DFT results

| Formula | Symmetry | Case | Theory | Cell volume per atom [A^3/atom] |
|---|---|---|---|---|
| AuZn$_5$ | P-62m | -0.5% biaxial strain in the (0001) plane | HSE06 | 15.0 |
| Sc4Se3STe2 | C2 | - | LDA | 24.6 |